Hf1 Li2 O3 [C2/m]
functional: DFT-LDA
conduction-band effective mass: 0.84 mₑ

Ga1 In1 P1 Sb1 [P3m1], +2% biaxial strain in the (0001) plane
functional: GGA-PBE
electronic DOS in a window of about ±0.2 eV centered on the Fermi energy: 0.148 states/eV per atom
ΔE vs. the undeformed cell: 6.583 meV/atom
mean in-plane stress (negative in compression): 1.775 GPa
Fermi velocity averaged over the Fermi surface: 3.075 10⁵ m/s

In4SbAs3 [P-43m], +3% biaxial strain in the (001) plane
functional: GFN1-xTB (tight binding)
volume: 30.0 Å3/atom

Ge5 Si1 [Imm2]
functional: GGA-PBEsol
remark: without LO-TO splitting
highest Γ-point phonon frequency: 386 cm^-1

half-Heusler TiCoSb [F-43m], -3% biaxial strain in the (111) plane, other dimensions held
functional: GW (G0W0 from PBEsol)
calculated bandgap energy: 1.45 eV

Mo1 O4 Ta1 [Pm]
functional: rev-vdW-DF2
electronic DOS in a window of about ±0.2 eV centered on the Fermi energy: 0.310 states/eV per atom

Ir1 Mo4 Nb2 Pt1 [Pm], +1.6% uniaxial strain along [010]
functional: r²SCAN
electronic DOS in a window of about ±0.2 eV centered on the Fermi energy: 1.031 states/eV per atom
ΔE vs. the undeformed cell: 5.045 meV/atom
axial stress under uniaxial loading (tensile positive): 6.360 GPa

C3 W2 Zr2 [R3m]
functional: r2SCAN+rVV10
remark: doubtful: it includes the strain energy of another functional's geometry
ΔEf: -0.54 eV atom⁻¹

HfTiSiGe [Pm]
functional: SevenNet-0 (machine-learned potential)
K0: 133 GPa

Cd3 Pt3 Sn2 [Pm]
functional: PET-OMAD-S (machine-learned potential)
ΔEf: -0.29 eV atom⁻¹

Ge1 Sn1 [C2/m], +1.5% biaxial strain in the (010) plane
functional: GFN1-xTB (tight binding)
remark: without LO-TO splitting
highest Γ-point phonon frequency: 198 cm^-1

C1 Ge3 Si4 [P-43m], -1.5% biaxial strain in the (001) plane
functional: GGA-PBE
Fermi-level density of states: 0.038 states/eV per atom

Cl1 Hg2 P1 [R3m]
functional: MACE-MPA-0 (machine-learned potential)
remark: without LO-TO splitting
highest Γ-point phonon frequency: 272 cm^-1

TiWAl6 [P4/mmm]
functional: PET-MAD-S 1.6 (machine-learned potential)
ΔEf: -0.33 eV atom⁻¹

B1 N2 Sc1 [P-6m2]
functional: DFT-LDA
ΔEf: -0.45 eV atom⁻¹

Ge8 Si5 Sn3 [Cm], Cm order with 29% unlike pairs
functional: GGA-PBE
volume: 24.8 Å3/atom

La1 Ru1 Si3 [I4mm]
functional: RPBE
ΔEf: -0.66 eV atom⁻¹

Ca1 In2 Se4 [I-42m]
functional: LAK
conduction-band effective mass: 0.21 mₑ

Al1 As3 Ga1 In1 [Cm]
functional: PBE+D3
volume: 25.1 Å3/atom

Nb1 O4 Sc1 [Cmmm], on the lattice of GaNbO4
functional: GGA-PBEsol
⟨dNN⟩: 1.947 Å
average nearest-neighbor distance at the 6-coordinate Sc site: 2.031 Å

NiAs-type MoN
functional: GGA-PBEsol
remark: without LO-TO splitting
highest Γ-point phonon frequency: 589 cm^-1

As1 Na3 S4 [P-43m]
functional: HSE06@PBE
calculated Eg^dir: 3.941 eV

Hg3 Se2 Te1 [P3m1]
functional: Stillinger-Weber (force field)
elastic modulus C44: 15.30 GPa
Voigt-Reuss-Hill Poisson ratio ν_VRH: 0.344
isotropic aggregate VP: 2.909 km/s
polycrystalline transverse sound velocity: 1.418 km/s
Debye characteristic temperature from elastic data: 152.8 K

Cd3 Cu3 P4 [P-43m]
functional: GGA-PBEsol
volume: 18.3 Å3/atom